Al2RuLi (P4/mmm, no. 123) by DFT-r2SCAN -> net magnetization 0.0 μ_B/atom